{"formula": "GaSeBr", "sg": "No. 156", "xc": "r2SCAN+rVV10, averaged at 300 K", "average effective mass of holes [m_0]": 2.22}
{"formula": "MgCa3Si2", "sg": "No. 11", "xc": "r2SCAN+rVV10, averaged at 300 K", "average effective mass of holes [m_0]": 0.44}
{"formula": "gallium selenide", "sg": "No. 10", "xc": "r2SCAN+rVV10, averaged at 300 K", "average effective mass of holes [m_0]": 0.95, "measured": "GaSe (phase not stated): hole mass = 0.5 m_e (density-of-states, approximate value, p-type, Hall constant)"}
{"formula": "CrSeI", "sg": "No. 59", "xc": "r2SCAN+rVV10, averaged at 300 K", "average effective mass of holes [m_0]": 0.31}
{"formula": "Ti2NaN3", "sg": "No. 139", "xc": "r2SCAN, averaged at 300 K", "average effective mass of holes [m_0]": 0.66}
{"formula": "indium oxide", "sg": "No. 164", "xc": "a calculation of effective masses (r2SCAN on HSE06's structure, without spin-orbit coupling)", "average effective mass of holes [m_0]": 1.39, "electron DOS mass [m_0]": 0.18, "lightest principal electron mass [m_0]": 0.16, "effective electron mass m_n* in the direction of largest mass [m_0]": 0.19, "vertical energy gap from the conduction band edge to the next band up [eV]": 4.25, "hole DOS mass [m_0]": 7.51, "measured": "In2O3 (Ia-3): electron mass = 0.3 m_e (density-of-states)"}
{"formula": "RbHgAuSe2", "sg": "Pccm", "xc": "r2SCAN+rVV10, averaged at 300 K", "average effective mass of holes [m_0]": 1.54}
{"formula": "AgYO2", "sg": "No. 194", "xc": "a calculation of effective masses (r2SCAN on HSE06's structure, without spin-orbit coupling)", "average effective mass of holes [m_0]": 2.85, "electron DOS mass [m_0]": 0.70, "lightest principal electron mass [m_0]": 0.39, "effective electron mass m_n* in the direction of largest mass [m_0]": 0.98, "vertical energy gap from the conduction band edge to the next band up [eV]": 1.31, "hole DOS mass [m_0]": 16.81}
{"formula": "Si5H4", "sg": "Imma", "xc": "r2SCAN+rVV10, averaged at 300 K", "average effective mass of holes [m_0]": 0.35}
{"formula": "BiRb2F5", "sg": "No. 99", "xc": "r2SCAN, averaged at 300 K", "average effective mass of holes [m_0]": 2.17}
{"formula": "Ta2BaLi2O7", "sg": "No. 139", "xc": "r2SCAN, averaged at 300 K", "average effective mass of holes [m_0]": 2.56}
{"formula": "CdBiO2I", "sg": "No. 107", "xc": "r2SCAN, averaged at 300 K", "average effective mass of holes [m_0]": 0.99}
{"formula": "CdLuCsTe3", "sg": "No. 63", "xc": "r2SCAN+rVV10, averaged at 300 K", "average effective mass of holes [m_0]": 0.48}
{"formula": "MnNa2SbCl", "sg": "No. 129", "xc": "r2SCAN+rVV10, averaged at 300 K", "average effective mass of holes [m_0]": 0.48}
{"formula": "YSI", "sg": "Pmmn", "xc": "r2SCAN+rVV10, averaged at 300 K", "average effective mass of holes [m_0]": 1.02}
{"formula": "CaTl2O2", "sg": "No. 164", "xc": "r2SCAN, averaged at 300 K", "average effective mass of holes [m_0]": 1.74}
{"formula": "Cu2PbO2", "sg": "No. 15", "xc": "r2SCAN, averaged at 300 K", "average effective mass of holes [m_0]": 2.31}
{"formula": "BiBrCl2", "sg": "No. 71", "xc": "r2SCAN+D4, averaged at 300 K", "average effective mass of holes [m_0]": 0.37}
{"formula": "ordered GaGe0.5Si0.5S", "sg": "No. 11", "xc": "a calculation of effective masses (r2SCAN on HSE06's structure, without spin-orbit coupling)", "average effective mass of holes [m_0]": 0.35, "electron DOS mass [m_0]": 0.25, "lightest principal electron mass [m_0]": 0.20, "effective electron mass m_n* in the direction of largest mass [m_0]": 0.45, "vertical energy gap from the conduction band edge to the next band up [eV]": 0.60, "hole DOS mass [m_0]": 1.00}
{"formula": "Cd2LaSbO6", "sg": "No. 146", "xc": "a calculation of effective masses (r2SCAN on HSE06's structure, without spin-orbit coupling)", "average effective mass of holes [m_0]": 4.16, "electron DOS mass [m_0]": 0.34, "lightest principal electron mass [m_0]": 0.33, "effective electron mass m_n* in the direction of largest mass [m_0]": 0.36, "vertical energy gap from the conduction band edge to the next band up [eV]": 2.88, "hole DOS mass [m_0]": 13.26}
{"formula": "stannite-type copper cadmium tin sulfide", "xc": "r2SCAN, averaged at 300 K", "average effective mass of holes [m_0]": 0.90}
{"formula": "BiLiTe2", "sg": "No. 141", "xc": "r2SCAN, averaged at 300 K", "average effective mass of holes [m_0]": 0.41}
{"formula": "AgK2AsCl6", "sg": "No. 225", "xc": "r2SCAN+rVV10, averaged at 300 K", "average effective mass of holes [m_0]": 0.38}
{"formula": "In3ICl2", "sg": "No. 63", "xc": "r2SCAN+rVV10, averaged at 300 K", "average effective mass of holes [m_0]": 0.50}
{"formula": "InLiSe", "sg": "No. 39", "xc": "r2SCAN, averaged at 300 K", "average effective mass of holes [m_0]": 0.42}
{"formula": "beta-hafnium nitride chloride", "xc": "a calculation of effective masses (r2SCAN on HSE06+D3's structure, without spin-orbit coupling)", "average effective mass of holes [m_0]": 1.06, "electron DOS mass [m_0]": 3.17, "lightest principal electron mass [m_0]": 0.59, "vertical energy gap from the conduction band edge to the next band up [eV]": 1.27, "hole DOS mass [m_0]": 1.04, "hole effective mass in the lightest direction [m_0]": 0.77}
{"formula": "NaSbSe2", "sg": "C2/c", "xc": "r2SCAN+rVV10, averaged at 300 K", "average effective mass of holes [m_0]": 0.29}
{"formula": "Zn2Sb3Br", "sg": "C2/c", "xc": "a calculation of effective masses (r2SCAN on HSE06's structure, without spin-orbit coupling)", "average effective mass of holes [m_0]": 0.76, "electron DOS mass [m_0]": 0.43, "lightest principal electron mass [m_0]": 0.18, "effective electron mass m_n* in the direction of largest mass [m_0]": 0.38, "vertical energy gap from the conduction band edge to the next band up [eV]": 0.95, "hole DOS mass [m_0]": 1.53}
{"formula": "Sr2BaSiO", "sg": "No. 74", "xc": "r2SCAN, averaged at 300 K", "average effective mass of holes [m_0]": 0.36}
{"formula": "BiAu2Cs", "sg": "No. 129", "xc": "r2SCAN+rVV10, averaged at 300 K", "average effective mass of holes [m_0]": 0.56}
{"formula": "MnCuTlS2", "sg": "No. 119", "xc": "r2SCAN, averaged at 300 K", "average effective mass of holes [m_0]": 1.63}
{"formula": "ordered Hg2AsBr0.5Cl0.5", "sg": "No. 51", "xc": "r2SCAN+D4, averaged at 300 K", "average effective mass of holes [m_0]": 0.44}